PW91 gives Cs4HFI2 (Cmmm) (remark: doubtful: it includes the strain energy of another functional's geometry) an alloy formation enthalpy from the P4/mbm parent compounds Cs$_{2}$FI and Cs$_{2}$HI of 1.154 meV per atom.